Simulation summary

Calculations on Hg8MgCdSe8Te2 [C2] with SOGGA11 yield an atomic volume of 33.3 Å3/atom.
Calculations on La3AlGa3 [Imm2] with r²SCAN yield an atomic volume of 26.7 Å3/atom.
With MACE-MPA-0 (machine-learned potential), we obtain for Pd2Mn2PtNi2 [Amm2] (remark: not the ground state) an atomic volume of 13.9 Å3/atom.
Calculations on Ti3Sn [I4/mmm] with GGA-PBEsol yield an atomic volume of 17.4 Å3/atom.